Relaxed structures from a DFT study of these cases:
- N on O's site with added F near the interface of amorphous SiO2 on amorphous InGaZnO4 (model 2)
- N on O's site near the interface of amorphous SiO2 on amorphous InGaZnO4 (model 2)

They can include metastable forms and reference structures, such as a clean host or a free molecule. Learned potentials proposed many of the starting structures, and made any amorphous part.

A periodic cell (Ga20In20NO149Si35Zn20, charge +2, net moment 1 μB), relaxed in r2SCAN:
245
Lattice="11 0 0 0 11 0 0 0 26.7144" pbc="T T T"
In 10.98 8.981 -0.001
O 3.45 9.077 0.021
In 8.385 5.823 0.091
Zn 9.012 1.114 0.21
O 6.972 1.453 0.173
Zn 10.698 3.494 0.601
O 7.21 3.96 0.564
O 6.612 6.907 0.694
Zn 5.846 0.165 0.93
O 6.735 9.467 0.906
O 9.723 10.48 0.96
Ga 2.515 10.476 1.068
Zn 2.681 7.551 1.186
O 9.708 7.715 1.206
Zn 2.353 2.501 1.712
O 3.917 6.22 1.732
O 9.554 2.348 1.822
O 1.469 9.111 1.822
O 4.204 10.974 1.797
O 1.012 4.016 2.015
O 9.062 5.282 2.08
O 1.596 0.796 2.152
In 8.469 9.139 2.182
Zn 10.697 6.511 2.317
Zn 10.549 0.636 2.42
In 7.868 3.383 2.547
In 5.699 6.62 2.585
O 3.479 3.24 3.044
O 1.449 6.768 2.985
In 2.8 5.182 3.191
O 6.592 1.931 3.367
O 7.444 7.589 3.413
Ga 4.542 10.189 3.458
O 8.958 10.687 3.515
O 6.729 5.01 3.633
Ga 1.663 8.513 3.641
In 0.02 3.477 3.748
Ga 8.466 5.935 3.796
O 3.556 8.666 3.769
O 6.329 10.107 3.838
Zn 4.801 2.296 4.052
Zn 1.902 0.695 4.199
Ga 7.406 0.561 4.317
O 0.172 1.531 4.321
O 9.113 3.962 4.359
O 10.02 6.711 4.387
O 3.817 0.532 4.52
O 4.407 6.147 4.502
O 0.932 9.891 4.672
O 1.496 4.551 5.089
Zn 6.876 8.583 5.135
Zn 10.097 10.948 5.159
Ga 5.754 5.04 5.321
O 8.582 1.162 5.638
Ga 3.727 7.59 5.554
O 1.817 7.663 5.611
O 4.585 3.543 5.654
In 0.244 6.277 6.021
Ga 2.756 3.556 6.106
O 6.702 6.679 6.078
O 5.032 8.862 6.068
O 8.308 9.403 6.176
O 6.099 0.897 6.346
In 8.954 3.09 6.321
O 7.049 4.149 6.438
O 2.436 1.734 6.468
Ga 1.105 9.357 6.535
In 4.3 10.908 6.522
O 9.591 5.195 6.927
O 10.978 10.846 6.967
Ga 7.84 5.781 7.228
O 3.924 6.591 7.233
Zn 7.771 0.231 7.253
Zn 6.077 2.626 7.308
O 2.698 9.768 7.348
Ga 0.838 1.388 7.423
O 10.772 2.867 7.387
O 10.915 8.174 7.51
Zn 5.615 7.521 7.581
Ga 9.111 8.696 7.632
O 2.752 4.018 7.889
O 7.955 2.198 8.125
Zn 10.756 4.466 8.448
O 0.975 5.987 8.422
Ga 2.856 5.782 8.466
O 8.498 7.16 8.497
Zn 3.29 2.226 8.565
O 4.402 0.48 8.666
O 6.652 5.585 8.741
O 8.431 10.047 8.788
O 1.617 1.38 9.117
O 5.171 2.947 9.111
O 5.545 8.672 9.059
In 3.636 9.526 9.203
Ga 0.613 7.616 9.426
O 2.6 7.632 9.729
Ga 8.529 2.611 9.797
Ga 5.544 4.594 9.805
O 9.312 4.415 9.942
Ga 8.075 5.888 10.005
O 0.426 9.417 10.018
Zn 9.893 10.615 9.982
O 3.829 5.319 10.154
O 9.957 1.545 10.259
In 7.155 9.029 10.265
In 5.182 1.199 10.506
Ga 0.729 1.986 10.583
O 7.221 2.079 11.015
O 1.236 3.724 11
O 10.791 6.89 10.98
O 3.512 10.435 11.12
O 6.743 4.891 11.197
O 7.937 7.254 11.246
Ga 3.443 7.009 11.341
O 6.127 10.511 11.437
O 3.573 2.275 11.483
Ga 3.09 4.112 11.53
Zn 10.835 4.979 11.479
O 8.817 9.823 11.526
In 1.545 9.896 11.684
O 5.157 7.669 11.812
O 0.987 0.901 12.036
In 7.734 0.509 12.387
O 2.449 5.717 12.415
In 9.606 8.064 12.404
O 2.706 8.283 12.54
Zn 6.44 3.517 12.67
O 4.633 4.365 12.746
In 6.602 6.47 12.807
In 4.545 9.519 12.775
In 2.563 1.554 13.189
O 6.205 1.771 13.41
N 10.156 5.058 13.39
O 0.352 9.035 13.399
Zn 1.372 7.106 13.487
O 9.13 0.821 13.748
O 7.523 4.858 13.842
O 10.55 6.31 13.753
O 8.13 7.637 13.936
O 2.491 10.57 13.88
In 3.605 5.27 14.255
O 5.563 10.476 14.304
O 2.385 3.215 14.477
O 5.237 6.663 14.453
Si 8.897 4.536 14.645
Si 1.149 9.932 14.575
Si 5.691 1.017 14.755
O 0.232 0.125 15.097
Si 9.607 0.127 15.092
O 8.637 3.03 15.139
O 4.184 1.584 15.159
O 2.275 6.568 15.232
O 8.998 9.639 15.198
Si 8.174 8.297 15.441
Si 3.227 2.74 15.795
O 1.464 8.96 15.809
Si 5.334 7.489 15.857
O 4.028 8.436 15.935
O 6.633 8.407 15.933
O 6.654 1.45 15.991
O 9.472 5.242 15.972
O 4.078 4.128 16.135
Si 2.543 7.843 16.232
O 9.168 0.872 16.449
Si 8.123 2.079 16.359
O 8.885 7.563 16.685
O 2.373 2.232 17.022
O 5.23 6.345 17.011
Si 9.258 6.132 17.311
Si 4.756 4.877 17.467
O 8.2 2.818 17.787
O 2.444 7.521 17.786
O 5.966 3.96 17.919
O 8.088 5.449 18.201
O 0.458 0.874 18.265
O 10.536 6.299 18.278
Si 1.741 1.866 18.473
Si 7.449 4.008 18.574
O 3.641 4.898 18.604
O 1.272 3.228 19.195
O 2.885 1.098 19.339
O 9.866 9.776 19.288
Si 2.561 7.932 19.353
Si 10.748 0.136 19.533
O 3.007 9.463 19.547
Si 10.851 6.595 19.856
O 1.132 7.566 19.987
Si 3.795 5.424 20.149
O 3.657 7.024 20.1
O 7.396 3.781 20.167
O 9.79 1.178 20.336
Si 2.587 10.825 20.322
O 0.992 10.778 20.528
Si 1.219 3.97 20.639
O 0.105 5.154 20.573
O 9.672 7.46 20.557
O 5.259 5.138 20.687
Si 9.28 9.028 20.65
O 2.645 4.67 20.977
O 7.684 9.097 20.966
Si 6.477 4.359 21.386
O 3.293 0.007 21.748
O 0.987 2.816 21.749
Si 9.332 0.634 21.804
O 9.831 10.044 21.845
O 7.715 0.568 21.93
O 5.832 3.154 22.249
O 5.578 9.908 22.234
Si 7.173 10.04 22.211
O 7.282 5.399 22.29
O 9.997 1.563 22.938
Si 4.348 10.686 22.924
Si 0.446 2.259 23.162
O 9.579 4.975 23.415
O 8.726 7.386 23.358
Si 8.209 5.851 23.533
O 4.938 1.04 23.584
Si 5.312 2.602 23.658
O 7.77 9.726 23.694
O 1.345 1.196 24.02
O 3.689 9.803 24.108
O 3.938 3.333 24.192
O 0.474 3.48 24.206
O 0.904 5.998 24.281
Si 8.794 8.654 24.361
Si 10.748 4.878 24.497
O 6.466 2.875 24.775
O 3.214 7.281 24.782
O 10.245 9.142 24.804
O 7.522 5.628 24.95
Si 3.925 8.672 25.241
Si 2.038 6.338 25.379
O 5.527 8.439 25.382
Si 1.161 1.248 25.642
Si 3.436 3.49 25.718
O 8.089 8.197 25.782
O 2.716 4.921 25.924
O 10.209 4.888 26.052
O 10.744 1.824 26.183
O 2.354 2.321 26.26
O 1.459 10.785 26.263
Si 6.351 2.918 26.39
Si 6.65 8.264 26.507
O 1.3 7.13 26.588
O 4.732 3.148 26.686

A periodic cell (Ga20In20NO149Si35Zn20, charge +3), relaxed in r2SCAN:
245
Lattice="11 0 0 0 11 0 0 0 26.7144" pbc="T T T"
O 4.675 3.143 0.015
In 8.329 5.822 0.063
Zn 8.987 1.137 0.227
O 6.947 1.466 0.228
Zn 10.722 3.513 0.553
O 7.165 3.966 0.57
O 6.54 6.908 0.668
Zn 5.805 0.149 0.906
O 6.703 9.467 0.878
O 9.695 10.503 0.971
Zn 2.716 7.631 1.079
Ga 2.481 10.486 1.068
O 9.657 7.768 1.166
Zn 2.39 2.459 1.735
O 3.82 6.28 1.747
O 1.5 9.063 1.836
O 4.179 10.952 1.804
O 9.596 2.395 1.873
O 1.049 4.01 1.973
O 9.026 5.318 2.038
O 1.58 0.774 2.182
In 8.415 9.176 2.186
Zn 10.653 6.595 2.26
Zn 10.524 0.588 2.459
In 7.853 3.415 2.541
In 5.62 6.663 2.58
O 3.517 3.257 3.03
In 2.742 5.167 3.145
O 1.285 6.723 3.256
O 6.612 1.99 3.429
O 7.337 7.646 3.365
Ga 4.545 10.203 3.475
O 8.928 10.71 3.528
In 10.958 3.343 3.599
O 6.699 5.045 3.612
Ga 1.683 8.533 3.648
Ga 8.38 6.008 3.708
O 3.561 8.672 3.812
O 6.328 10.152 3.871
Zn 4.811 2.333 4.077
Zn 1.898 0.678 4.255
O 9.158 4.037 4.331
O 9.825 6.943 4.277
Ga 7.394 0.611 4.39
O 0.16 1.474 4.35
O 3.825 0.555 4.534
O 4.391 6.154 4.519
O 0.94 9.857 4.724
O 1.507 4.484 4.98
Zn 6.939 8.621 5.157
Zn 10.059 10.837 5.206
Ga 5.782 5.09 5.332
In 0.285 6.217 5.489
Ga 3.746 7.598 5.598
O 8.643 1.196 5.669
O 4.628 3.583 5.705
O 1.825 7.646 5.732
Ga 2.776 3.617 6.091
O 6.738 6.722 6.076
O 5.077 8.869 6.083
O 8.489 9.385 6.123
O 6.185 0.931 6.317
In 9.006 3.147 6.287
O 7.131 4.216 6.431
O 2.465 1.808 6.471
In 4.387 10.922 6.508
Ga 1.152 9.348 6.613
O 9.734 5.34 6.794
O 0.025 10.873 7.002
Ga 7.946 5.862 7.187
Zn 7.858 0.338 7.304
Zn 6.13 2.685 7.301
O 3.938 6.622 7.289
O 2.765 9.83 7.335
Ga 0.861 1.444 7.405
O 10.791 2.933 7.371
Zn 5.645 7.534 7.622
Ga 9.246 8.735 7.639
O 0.053 8.261 7.762
O 2.631 4.137 7.857
O 7.981 2.294 8.167
Zn 10.867 4.617 8.273
Zn 3.313 2.323 8.51
Ga 2.839 5.859 8.538
O 8.565 7.217 8.484
O 4.468 0.581 8.614
O 6.716 5.667 8.72
O 8.511 10.114 8.74
O 5.597 8.764 9.049
O 1.662 1.46 9.098
O 5.185 3.04 9.098
O 0.993 5.969 9.069
In 3.686 9.645 9.195
Ga 0.731 7.807 9.587
O 2.704 7.772 9.732
Ga 8.595 2.759 9.827
Ga 5.623 4.677 9.79
O 9.393 4.56 9.893
Zn 9.983 10.753 9.898
Ga 8.123 5.985 9.998
O 3.919 5.404 10.146
O 0.508 9.582 10.15
O 10.016 1.671 10.235
In 7.232 9.122 10.216
In 5.207 1.267 10.483
Ga 0.789 2.104 10.558
O 1.419 3.773 11.018
O 7.282 2.2 11.079
Zn 0.168 5.227 11.061
O 3.588 10.603 11.086
O 6.83 4.965 11.204
Ga 3.565 7.102 11.308
O 8.033 7.363 11.251
O 0.045 7.146 11.417
O 8.881 10.01 11.436
O 6.216 10.604 11.394
Ga 3.219 4.196 11.535
O 3.721 2.365 11.565
O 5.288 7.679 11.794
In 1.638 10.098 11.789
O 1.005 1.083 12.055
In 7.809 0.613 12.407
O 2.538 5.846 12.367
In 9.57 8.34 12.457
O 2.831 8.448 12.47
In 4.681 9.558 12.625
Zn 6.424 3.499 12.674
O 4.716 4.493 12.77
In 6.697 6.428 12.845
O 10.458 4.776 13.039
In 2.586 1.721 13.222
Zn 1.411 7.287 13.245
N 9.752 3.805 13.32
O 6.334 1.772 13.542
O 0.364 9.041 13.483
O 2.293 10.756 13.918
O 7.564 4.698 13.975
O 8.31 7.507 13.978
O 8.512 10.821 14.102
In 3.596 5.404 14.25
O 5.304 10.493 14.277
O 2.372 3.436 14.484
O 5.309 6.692 14.457
Si 1.041 10.045 14.663
Si 5.584 0.981 14.753
Si 8.788 4.091 14.856
O 4.113 1.741 15.006
O 10.934 0.099 15.138
O 2.201 6.759 15.072
Si 9.394 10.64 15.41
O 8.352 2.727 15.558
Si 8.219 7.97 15.569
Si 3.227 2.894 15.772
Si 5.371 7.564 15.842
O 6.695 8.469 15.839
O 9.379 9.058 15.786
O 9.741 4.917 15.872
O 4.051 8.482 15.884
O 1.504 9.148 15.904
O 4.148 4.226 16.128
O 6.346 1.161 16.163
Si 2.541 7.948 16.167
O 8.843 0.426 16.69
Si 7.809 1.644 16.658
O 8.391 6.835 16.692
O 2.378 2.321 16.974
O 5.261 6.454 17.027
Si 9.376 5.703 17.279
Si 4.858 4.96 17.461
O 2.473 7.496 17.695
O 6.137 4.108 17.845
O 7.792 2.216 18.148
O 10.582 6.335 18.137
O 0.436 0.94 18.192
O 8.614 4.718 18.282
Si 1.736 1.913 18.418
O 3.75 4.882 18.602
Si 7.455 3.687 18.697
O 1.266 3.259 19.165
O 9.842 9.827 19.207
O 2.879 1.121 19.258
Si 2.56 7.95 19.256
O 3.003 9.486 19.434
Si 10.735 0.177 19.458
Si 10.847 6.626 19.74
O 1.119 7.606 19.875
O 3.64 7.055 20.035
Si 3.791 5.46 20.134
Si 2.582 10.836 20.227
O 9.801 1.214 20.297
O 7.26 3.666 20.276
O 9.652 7.486 20.422
O 0.987 10.793 20.429
O 0.084 5.197 20.486
Si 1.195 4.012 20.603
Si 9.268 9.056 20.559
O 5.225 5.205 20.755
O 2.616 4.718 20.934
O 7.674 9.117 20.896
Si 6.386 4.354 21.451
O 3.274 0.009 21.665
O 0.964 2.875 21.737
Si 9.337 0.644 21.754
O 9.829 10.05 21.77
O 7.72 0.581 21.884
Si 7.163 10.055 22.144
O 5.567 9.941 22.162
O 5.702 3.176 22.307
O 7.255 5.381 22.299
O 10.001 1.559 22.901
Si 4.313 10.675 22.851
Si 0.436 2.275 23.14
O 8.712 7.37 23.336
O 9.558 4.963 23.401
Si 8.19 5.841 23.522
O 4.856 1.013 23.585
O 7.736 9.714 23.63
Si 5.218 2.574 23.697
O 1.321 1.206 24.02
O 3.644 9.745 23.999
O 3.852 3.304 24.238
O 0.454 3.479 24.211
O 0.875 6.002 24.282
Si 8.751 8.654 24.318
Si 10.722 4.877 24.485
O 6.384 2.834 24.809
O 3.188 7.258 24.809
O 10.194 9.169 24.765
O 7.489 5.613 24.933
Si 3.896 8.676 25.178
O 5.495 8.456 25.348
Si 1.996 6.328 25.392
Si 1.108 1.247 25.636
O 8.046 8.194 25.744
Si 3.373 3.479 25.761
O 2.655 4.913 25.966
O 10.178 4.901 26.04
O 10.691 1.832 26.173
O 2.3 2.299 26.295
O 1.383 10.783 26.28
Si 6.295 2.912 26.421
Si 6.611 8.263 26.477
O 1.257 7.137 26.6
In 10.918 9.007 26.665
O 3.42 9.139 26.663

A periodic cell (FGa20In20NO149Si35Zn20, charge +4), relaxed in r2SCAN:
246
Lattice="11 0 0 0 11 0 0 0 26.7144" pbc="T T T"
In 8.238 5.67 0.021
O 1.299 6.861 0.118
In 10.899 9.157 0.088
Zn 8.982 1.197 0.163
O 6.998 1.395 0.167
Zn 10.787 3.445 0.554
O 7.205 3.896 0.605
O 6.581 6.872 0.713
O 6.707 9.45 0.911
Zn 5.864 0.177 1.021
Zn 2.837 7.728 1.02
Ga 2.53 10.57 1.04
O 9.635 10.606 1.021
O 9.893 7.923 1.474
Zn 0.002 6.325 1.653
Zn 2.508 2.523 1.79
O 9.613 2.471 1.844
O 3.798 6.34 1.79
O 1.558 9.106 1.762
O 4.192 10.978 1.829
O 1.058 4.156 1.978
O 9.108 5.413 2.043
O 1.556 0.879 2.076
In 8.425 9.244 2.231
Zn 10.363 0.702 2.504
In 5.613 6.732 2.605
In 7.908 3.458 2.651
O 3.61 3.374 3.051
O 6.567 1.965 3.186
In 2.77 5.259 3.244
O 1.061 6.721 3.412
O 7.313 7.78 3.366
Ga 8.406 6.252 3.548
Ga 1.564 8.531 3.539
Ga 4.403 10.247 3.534
In 0.03 3.401 3.624
O 6.771 5.152 3.619
O 8.784 10.783 3.595
O 3.42 8.707 3.869
Zn 1.701 0.554 4.073
O 6.145 10.167 4.061
Zn 4.853 2.422 4.163
O 0.066 1.485 4.314
O 3.557 0.635 4.42
Ga 7.201 0.71 4.406
O 9.222 3.902 4.4
O 4.409 6.302 4.489
O 0.75 9.781 4.612
O 1.596 4.504 5.016
O 9.313 6.787 5.048
Ga 5.828 5.249 5.334
Zn 9.875 10.985 5.252
Zn 6.647 8.717 5.397
In 0.319 6.229 5.508
Ga 3.706 7.683 5.65
O 8.392 1.175 5.777
O 5.81 1.486 5.783
O 4.641 3.88 5.839
O 1.788 7.687 5.969
O 6.63 6.799 6.141
Ga 2.833 3.793 6.265
O 4.776 9.069 6.336
In 4.161 0.398 6.415
In 9.089 3.043 6.409
O 7.335 4.369 6.426
O 8.107 9.523 6.438
Ga 1.045 9.435 6.51
Ga 8.388 5.984 6.556
O 2.619 1.997 6.747
O 10.096 5.169 6.902
O 10.957 10.953 6.874
Zn 6.091 2.915 7.224
O 3.956 6.559 7.219
O 2.523 10.299 7.267
Zn 7.438 0.223 7.394
Ga 0.967 1.335 7.484
O 10.772 2.746 7.639
O 10.83 8.443 7.733
Ga 8.973 8.695 7.805
O 2.37 4.364 7.985
Zn 5.75 6.751 7.955
O 7.791 2.112 8.149
O 5.546 0.036 8.195
O 8.356 6.931 8.225
Zn 0.248 4.507 8.394
Ga 2.722 6.187 8.513
In 4.058 9.459 8.476
Zn 3.073 2.669 8.949
O 5.069 2.81 8.947
O 1.627 1.38 9.236
O 6.269 5.274 9.17
O 0.937 6.219 9.161
O 8.31 9.784 9.152
Ga 0.78 8.068 9.316
O 2.684 8.062 9.296
O 5.4 8.099 9.454
Ga 7.943 5.808 9.695
Ga 8.375 2.491 9.807
In 5.368 0.996 10.088
O 8.905 4.271 10.128
O 3.656 5.779 10.198
Zn 9.745 10.525 10.238
O 3.692 10.725 10.244
Ga 5.073 4.316 10.268
O 9.803 1.464 10.393
O 0.399 9.504 10.444
Ga 0.556 2.002 10.552
In 7.04 8.845 10.641
O 0.729 3.85 10.683
Ga 4.135 7.532 10.799
O 3.542 3.248 10.869
O 7.105 2.039 11.129
O 7.911 6.951 11.108
Ga 2.372 4.595 11.172
O 10.476 7.17 11.393
In 2.06 10.385 11.415
O 6.002 10.536 11.554
Zn 10.043 4.276 11.683
O 8.634 9.825 11.817
O 5.685 4.731 12.008
O 3.063 8.462 12.029
O 1.116 1.183 12.106
N 10.619 6.172 12.144
O 5.567 7.867 12.136
In 7.54 0.465 12.68
Zn 6.776 3.359 12.744
O 2.429 5.545 12.703
In 6.878 6.317 12.867
In 9.822 8.645 12.935
In 4.703 9.575 13.08
O 10.776 6.416 13.346
Zn 1.956 7.343 13.268
O 10.315 3.552 13.438
O 0.806 8.974 13.438
O 8.094 4.641 13.546
O 2.83 10.575 13.637
O 9.26 0.695 13.798
O 6.309 1.871 13.785
In 0.831 2.174 13.913
O 8.378 7.483 13.953
In 3.65 5.095 14.296
O 6.033 10.467 14.379
O 2.701 3.107 14.463
O 5.475 6.239 14.519
Si 1.58 9.985 14.482
Si 9.236 4.043 14.614
O 0.47 0.112 14.901
Si 9.809 0.013 15.13
Si 5.862 0.946 15.054
O 2.479 6.709 15.109
O 9.356 9.421 15.112
O 8.421 2.916 15.427
O 4.361 1.314 15.525
Si 8.437 8.078 15.477
F 0.086 2.626 15.703
O 9.834 5.072 15.724
O 4.385 8.313 15.739
Si 3.427 2.574 15.838
Si 5.587 7.222 15.841
O 1.949 9.203 15.826
O 6.896 8.142 15.927
O 4.313 3.983 16.116
Si 2.853 7.907 16.162
O 6.808 1.137 16.338
O 9.335 0.627 16.512
Si 8.251 1.828 16.611
O 9.215 7.331 16.639
O 2.445 2.232 17.019
O 5.401 6.211 17.081
Si 9.583 5.832 17.152
Si 4.957 4.709 17.487
O 2.758 7.54 17.694
O 6.177 3.805 17.948
O 8.383 5.135 17.98
O 8.379 2.485 18.065
O 0.547 0.801 18.236
O 10.786 6.058 18.199
Si 1.81 1.819 18.448
Si 7.665 3.826 18.612
O 3.787 4.741 18.566
O 1.323 3.155 19.203
O 2.966 1.043 19.295
Si 2.74 7.881 19.291
O 9.939 9.725 19.254
Si 10.857 0.058 19.51
O 3.189 9.4 19.548
Si 0.01 6.508 19.764
O 1.268 7.517 19.812
O 3.77 6.912 20.047
Si 3.904 5.312 20.101
O 7.596 3.797 20.215
O 9.93 1.105 20.342
Si 2.703 10.766 20.276
O 9.814 7.38 20.436
O 1.109 10.654 20.473
Si 1.318 3.908 20.636
O 5.371 5.036 20.625
O 0.248 5.13 20.595
Si 9.393 8.938 20.61
O 2.769 4.564 20.95
O 7.802 8.966 20.968
Si 6.594 4.34 21.379
O 3.397 0.001 21.705
Si 9.437 0.541 21.785
O 1.057 2.786 21.771
O 9.938 9.948 21.823
O 7.819 0.46 21.889
O 7.329 5.466 22.242
O 5.669 9.833 22.171
Si 7.267 9.94 22.176
O 5.975 3.142 22.277
O 10.054 1.494 22.934
Si 4.456 10.639 22.856
Si 0.481 2.228 23.158
O 8.86 7.335 23.428
O 5.067 0.972 23.546
O 9.559 4.899 23.452
Si 8.229 5.84 23.515
Si 5.405 2.544 23.646
O 7.805 9.643 23.694
O 1.382 1.173 24.026
O 3.761 9.729 24.012
O 3.999 3.227 24.181
O 0.484 3.45 24.221
O 0.882 5.978 24.396
Si 8.836 8.618 24.406
Si 10.736 4.835 24.519
O 6.515 2.841 24.807
O 7.438 5.615 24.883
O 10.259 9.171 24.878
O 3.134 7.286 24.957
Si 3.961 8.671 25.201
O 5.545 8.358 25.381
Si 2.031 6.228 25.497
Si 1.157 1.228 25.631
Si 3.474 3.384 25.693
O 8.13 8.141 25.843
O 2.776 4.822 25.915
O 10.172 4.863 26.085
O 10.735 1.81 26.162
O 2.368 2.256 26.266
O 1.406 10.759 26.269
Si 6.36 2.848 26.413
Si 6.661 8.235 26.523
O 4.742 3.047 26.702
O 3.51 9.213 26.668

A periodic cell (FGa20In20NO149Si35Zn20, charge +4), relaxed in r2SCAN:
246
Lattice="11 0 0 0 11 0 0 0 26.7144" pbc="T T T"
In 8.2 5.702 0.011
O 1.271 6.91 0.102
In 10.869 9.168 0.087
Zn 8.939 1.215 0.162
O 6.949 1.421 0.163
Zn 10.735 3.473 0.531
O 7.178 3.914 0.592
O 6.527 6.89 0.686
O 6.676 9.464 0.874
Zn 5.807 0.166 0.956
Zn 2.823 7.764 1.001
Ga 2.498 10.591 1.023
O 9.596 10.623 0.998
O 9.836 7.941 1.461
Zn 10.961 6.356 1.631
O 1.522 9.127 1.734
O 4.152 0.023 1.802
Zn 2.447 2.541 1.75
O 9.589 2.479 1.844
O 3.774 6.354 1.757
O 1.012 4.179 1.933
O 9.075 5.427 2.017
O 1.518 0.884 2.074
In 8.377 9.278 2.224
Zn 10.382 0.698 2.479
In 7.888 3.479 2.635
In 5.569 6.759 2.592
O 3.525 3.362 3.055
In 2.71 5.273 3.171
O 6.567 2.005 3.251
O 7.277 7.783 3.342
O 1.027 6.753 3.373
Ga 8.378 6.26 3.526
Ga 1.576 8.55 3.518
Ga 4.417 10.248 3.497
In 10.997 3.409 3.594
O 6.734 5.165 3.57
O 8.827 10.789 3.588
O 3.445 8.69 3.753
O 6.191 10.187 3.903
Zn 1.749 0.598 4.071
Zn 4.835 2.382 4.097
O 0.098 1.505 4.305
O 3.619 0.648 4.414
Ga 7.231 0.694 4.402
O 9.206 3.966 4.383
O 4.323 6.254 4.521
O 0.795 9.811 4.603
O 1.537 4.492 4.906
O 9.286 6.793 5.025
Zn 9.926 0.047 5.242
Ga 5.825 5.229 5.281
Zn 6.596 8.711 5.312
In 0.3 6.24 5.466
O 8.437 1.209 5.736
O 4.702 3.776 5.71
Ga 3.716 7.676 5.651
O 5.898 1.324 5.916
O 1.796 7.672 5.916
Ga 2.856 3.72 6.022
O 6.58 6.78 6.066
O 4.764 9.135 6.154
In 4.16 0.302 6.443
In 9.039 3.069 6.377
O 7.323 4.387 6.427
O 7.973 9.598 6.376
Ga 8.354 6.02 6.537
Ga 1.025 9.412 6.492
O 2.623 1.967 6.625
O 10.98 10.96 6.892
O 10.113 5.316 6.983
Zn 6.096 2.893 7.216
Zn 7.27 0.29 7.326
O 2.513 10.209 7.269
Ga 0.976 1.392 7.396
O 10.815 2.822 7.408
O 4.045 6.912 7.442
O 10.684 8.413 7.584
O 2.535 4.492 7.656
Ga 8.826 8.741 7.713
Zn 5.902 6.682 8.082
O 7.801 2.159 8.154
O 8.097 7.018 8.168
Zn 0.329 4.446 8.288
O 5.406 10.908 8.256
In 3.906 9.196 8.464
Ga 2.803 6.112 8.619
Zn 3.105 2.922 8.83
O 5.096 2.819 8.939
O 1.616 1.705 9.131
O 8.241 9.79 9.115
O 2.197 7.849 9.161
Ga 0.396 7.97 9.243
O 6.52 5.279 9.392
F 10.186 6.636 9.602
O 5.349 8.108 9.589
O 1.355 5.271 9.685
Ga 8.301 2.554 9.849
Ga 8.265 5.907 9.773
In 5.05 0.933 10.057
O 3.941 5.812 10.135
O 3.419 10.555 10.128
Zn 9.58 10.613 10.231
O 9.786 1.495 10.266
O 8.986 4.245 10.344
Ga 5.169 4.324 10.346
Ga 0.551 1.89 10.562
In 6.969 8.946 10.631
O 0.033 9.229 10.588
O 3.564 3.288 10.822
Ga 4.376 7.338 11.05
Ga 2.24 4.542 11.136
O 7.073 2.083 11.201
O 8.167 7.111 11.213
In 1.929 10.01 11.403
O 5.79 10.594 11.562
O 0.789 3.382 11.675
O 8.494 9.889 11.805
O 0.935 0.748 11.955
Zn 9.909 4.091 12.048
O 0.186 6.726 12.028
O 3.156 8.34 12.053
O 5.693 4.783 12.178
O 5.73 7.882 12.269
In 9.825 8.425 12.354
O 2.723 5.576 12.561
In 7.364 0.464 12.717
Zn 6.804 3.345 12.785
N 10.812 5.764 12.815
In 7.095 6.339 12.921
In 4.638 9.551 13.167
Zn 1.922 7.246 13.268
O 0.709 8.967 13.352
In 1.042 2.105 13.528
O 8.284 4.566 13.54
O 2.771 10.549 13.593
O 9.073 0.671 13.808
O 6.199 1.948 13.894
O 10.322 3.172 13.91
O 0.316 5.768 13.906
O 8.709 7.47 13.909
In 3.926 5.068 14.098
O 2.697 3.049 14.398
Si 1.485 9.967 14.403
O 5.968 10.519 14.382
O 5.685 6.212 14.526
O 0.454 0.203 14.809
Si 9.202 3.927 14.808
O 2.688 6.657 15.04
Si 9.774 0.052 15.083
Si 5.803 0.962 15.13
O 9.424 9.489 15.314
Si 8.617 8.095 15.43
O 8.159 2.997 15.585
O 4.485 8.349 15.638
O 4.32 1.333 15.676
O 1.939 9.134 15.699
Si 3.373 2.619 15.827
Si 5.702 7.258 15.793
O 7.031 8.147 15.774
O 9.88 4.863 15.941
O 4.288 4.026 16.055
Si 2.94 7.902 16.056
O 9.453 0.856 16.433
O 6.8 0.995 16.399
O 9.251 7.23 16.606
Si 8.17 1.803 16.683
O 2.286 2.381 16.958
O 5.448 6.265 17.044
Si 9.572 5.786 17.255
Si 4.953 4.767 17.426
O 2.84 7.611 17.61
O 6.14 3.828 17.92
O 8.292 2.433 18.148
O 8.356 5.126 18.087
O 0.513 0.901 18.232
O 10.771 6.047 18.286
Si 1.776 1.917 18.436
O 3.781 4.822 18.507
Si 7.601 3.807 18.651
O 2.96 1.125 19.224
O 1.305 3.24 19.225
Si 2.768 7.956 19.202
O 9.933 9.8 19.258
Si 10.851 0.134 19.508
O 3.204 9.482 19.458
O 1.291 7.604 19.721
Si 0.048 6.581 19.806
Si 3.918 5.389 20.045
O 3.772 6.987 19.995
Si 2.718 10.835 20.208
O 7.525 3.751 20.25
O 9.936 1.178 20.353
O 1.128 10.723 20.432
O 9.868 7.465 20.484
O 5.39 5.124 20.562
Si 9.414 9.014 20.625
Si 1.354 3.985 20.664
O 0.32 5.236 20.68
O 2.825 4.613 20.924
O 7.822 9.028 20.974
Si 6.54 4.376 21.379
O 3.42 0.05 21.636
Si 9.439 0.614 21.794
O 1.097 2.856 21.792
O 9.958 10.028 21.831
O 7.822 0.519 21.904
O 7.304 5.485 22.234
O 5.676 9.881 22.163
Si 7.273 9.995 22.181
O 5.859 3.215 22.276
Si 4.44 10.674 22.821
O 10.055 1.576 22.933
Si 0.489 2.291 23.164
O 9.536 4.921 23.442
O 8.826 7.357 23.412
O 5.022 1.008 23.533
Si 8.203 5.859 23.506
Si 5.334 2.583 23.645
O 7.808 9.684 23.695
O 1.373 1.219 24.028
O 3.732 9.751 23.961
O 3.928 3.249 24.189
O 0.482 3.503 24.236
O 0.846 6.031 24.381
Si 8.819 8.633 24.399
Si 10.71 4.88 24.513
O 6.455 2.871 24.798
O 7.409 5.628 24.87
O 3.106 7.318 24.931
O 10.247 9.165 24.873
Si 3.934 8.704 25.163
O 5.519 8.388 25.341
Si 1.997 6.272 25.481
Si 1.119 1.259 25.629
Si 3.425 3.425 25.704
O 8.1 8.145 25.824
O 2.733 4.866 25.914
O 10.69 1.835 26.145
O 10.141 4.909 26.075
O 2.321 2.295 26.283
O 1.372 10.789 26.257
Si 6.315 2.876 26.406
Si 6.626 8.247 26.492
O 3.491 9.248 26.633
O 4.699 3.091 26.704
